Computed values

When the OH⁻/N(CH3)4⁺ etching of the Si-H bond of the SiH(GeH3)2-H cluster (model for SiGe) in water (3 further explicit waters, etchant at 1 mol/L, its parts already together, associative path) is calculated with ωB97M-V/SMD//B3LYP-D4 (remark: this method missed its lab check; the change with temperature is unreliable; rough, as its top isn't a saddle), the ΔG‡(80 °C, largest rise from reactants or any earlier minimum) is 71.0 kJ mol⁻¹ and the log₁₀(k_TST/s⁻¹) per bond (80 °C, [preassociated etchant] = 1 M) is 2.4.

We ran ωB97M-V/SMD//B3LYP-D4 on water attack on cluster-modeled SiO2 (Si(OSiH3)F2-OSiH3) with Si-O bond rupture in aqueous solution (1 further explicit water, in pure water, associative path) (remark: this method missed its lab check; the change with temperature is unreliable) and found that its ΔG‡(80 °C, largest rise from reactants or any earlier minimum) is 81.4 kJ mol⁻¹, its log10 of the Eyring rate constant per bond (s⁻¹) in pure water at 80 °C is 0.8, its ΔG‡(160 °C, largest rise from reactants or any earlier minimum) is 95.8 kJ mol⁻¹ and its log10 of the Eyring rate constant per bond (s⁻¹) in pure water at 160 °C is 1.4.

When the aqueous cleavage of the Si-O bond of SiF2-O in the ring SiF2O(SiH2O) (a cluster model of strained SiO2) by F⁻ (3 further explicit waters, etchant at 1 mol/L, associative path) is calculated with ωB97M-V/SMD//B3LYP-D4 (remark: this method missed its lab check; the change with temperature is unreliable; rough, as its top isn't a saddle), the ΔG‡(80 °C, largest rise from reactants or any earlier minimum) is 43.7 kJ mol⁻¹ and the base-10 logarithm of the per-bond Eyring rate in s⁻¹ at 80 °C and an etchant concentration of 1 mol L⁻¹ is 6.4.

We ran ωB97M-V/SMD//B3LYP-D4 on the aqueous oxidation of the Ga-Sb bond of Ga(OH)2(H2O)-SbH2 (a cluster model of GaSb) by Br2 (3 further explicit waters, etchant at 1 mol/L, multistep oxidation) (remark: this method missed its lab check; the change with temperature is unreliable; a lower path may exist; a deeper minimum may come first, from which it would be higher; rough, as its top isn't a saddle; the metal has fewer neighbors than in many solids, so may react far more easily than its film; the metal may hold too few waters; ωB97M-V's barriers on metals are below measured ones) and found that its ΔG‡(80 °C, largest rise from reactants or any earlier minimum) is 28.2 kJ mol⁻¹.